DFT-r2SCAN run on moissanite-6H (silicon carbide) (remark: doubtful: the k-points may have missed a band edge, or a crossing of bands) finished: me* = 0.59 m_e [observed: electron mass = 0.69 m_e (6H)]
DFT-r2SCAN run on Cd5 O1 Te4 in I-4m2, -3.6% uniaxial strain along [001] finished: me* = 0.09 m_e
DFT-PBEsol run on Ba2 Ga2 O5 in Ima2, on the lattice of Ba2In2O5 finished: me* = 0.18 m_e
DFT-r2SCAN run on Mg1 Pb4 Te7 Zn2 in Imm2 finished: me* = 1.11 m_e
DFT-r2SCAN run on Ba3 Nb2 O9 Sr1 in P-3m1, +1.2% uniaxial strain along [11-20] (remark: doubtful: the result may have an error that comes from the set-up or the analysis) finished: me* = 0.91 m_e
WC run on Ag1 F6 Pt1 Rb1 in P312 (remark: doubtful) finished: me* = 5.05 m_e
r2SCAN+D3(BJ) run on Br in Cmce, at 4 GPa finished: me* = 1.83 m_e
DFT-PBEsol run on C12H12Cl4N2Ni in P-1 finished: me* = 1.02 m_e
DFT-r2SCAN run on cubic gallium(III) nitride, +1.6% uniaxial strain along [110] finished: me* = 0.17 m_e [observed: unstrained GaN (zincblende, F-43m): electron mass = 0.15 m_e]
mBEEF run on Al2 As5 Ga1 In2 in I-4m2 finished: me* = 0.07 m_e
DFT-r2SCAN run on Ba4Bi2Se in I4/mmm finished: me* = 0.12 m_e
GLLB-SC run on alpha-krypton difluoride, at 2 GPa (remark: doubtful: the differences between the cells may be largely numerical noise or rounding) finished: me* = 1.40 m_e
DFT-r2SCAN run on delafossite copper scandium oxide in R-3m finished: me* = 0.69 m_e
WC run on Bi2 O6 Se1 in Ccce finished: me* = 0.48 m_e
DFT-HSE06 run on GeSi5 in P2/c, +1% biaxial strain in the (001) plane finished: me* = 0.27 m_e
DFT-PBEsol run on Cd1 Hf1 N2 in P3m1 finished: me* = 0.21 m_e